Calculated properties

When crystalline Cu3Ni on a-ZrO2 is calculated with r²SCAN (remark: a learned potential made the glass), the electrode work function (WF) after interface cleavage is 4.936 eV and the work of separation with slabs frozen at the interface geometry is 0.994 J m-2.